Simulation summary

According to DFT-r2SCAN, a neutral Ni vacancy (V_{Ni}) (site 1 of 5) in tetragonal TaNi14Ga [P4/mmm] (32-atom simulation cell) has a mean radial displacement of the defect's first coordination shell (positive outward) of -0.031 Å and a maximum atomic displacement in the host lattice of 0.042 Å.
According to BEEF-vdW, the (100) surface of V4FeGe3 [I4/mcm] (9.4 Å film) (remark: doubtful) has a work function Φ of 4.61 eV.
At the DFT-HSE06 level, ErCuPb [P63mc] shows a N(E) within ~0.2 eV of EF of 0.117 states/eV per atom, a spin polarisation of the electronic states near the Fermi level of 17.01 % and a maximum local spin moment of 3.029 Bohr magnetons.
At the r2SCAN+D4 level, tetragonal Cu5Al2Si [I4/mmm] shows a formation enthalpy of -0.10 eV atom⁻¹.
At the rev-vdW-DF2 level, monoclinic Hf2ZrTaSe8 [Pm] shows a calculated bandgap of 0.00 eV.
At the DFT-r2SCAN level, a film, in (311) orientation, of Li2O (approx. thickness 14 Å, Na instead of the outermost Li) shows a conduction band minimum below the vacuum level of 1.09 eV.
At the DFT-r2SCAN level, a (11-20) slab of hexagonal YScCSe [P63mc] (7.2 Å thick) shows a conduction band minimum below the vacuum level of 2.70 eV.
According to WC, monoclinic CdHgZn2Se4 [Pm] (remark: doubtful: the gap is so narrow that the bands may be inverted) has a me* of 0.03 mₑ.
According to DFT-r2SCAN, a (101) slab of tetragonal Fe3B2 [P4/mbm] (7.5 Å thick) (remark: doubtful) has a surface energy γ of 3.00 J/m².
At the vdW-DF2 level, Mo at the Rh position (Mo_{Rh}) (12-fold site) in hexagonal Rh2Al5 [P63/mmc] (substitution level 1/8) (remark: doubtful: it includes the strain energy of another functional's geometry) shows an energy of substitution of 2.07 eV.
According to SevenNet-l3i5 (machine-learned potential), tetragonal Nb4W5Mo [P4/mmm] has an average volume per atom of 16.9 Å3/atom.
According to mBEEF, orthorhombic Ba3Ag3Al2CdGe6 [F222] has a N(E) within ~0.4 eV of EF of 0.257 states/eV per atom.
According to vdW-DF3-opt1, the (100) surface of LaCoAl [Pbcm] (16.7 Å film) has a N(E) within ~0.2 eV of EF of 0.796 states/eV per atom.
At the PET-MAD-S 1.6 (machine-learned potential) level, Ca at the Mg position (Ca_{Mg}) (site 3 of 3) in monoclinic Mg5P8 [C2/m] (substitution level 1/10) shows an energy of substitution of -1.31 eV.
According to DFT-r2SCAN, Sb at the Pb position (Sb_{Pb}) (site 3 of 4) in monoclinic Pb4SeTe3 [Pm] (substitution level 1/16) has an energy of substitution of 1.70 eV.
At the DFT-r2SCAN level, monoclinic TaTi2Si3 [P2/m] shows a calculated bandgap of 0.00 eV.